With DFT-PBEsol, we obtain for Nb2CSn MAX phase a lattice constant a of 3.232 Å, a lattice constant c of 13.75 Å, a density of 8.446 g/cm³ and a mean distance to the nearest neighbour of 2.380 Å. As measured, it has a = 3.241, c = 13.802 Å (211 MAX phase) and a density of 8.4 g/cm³.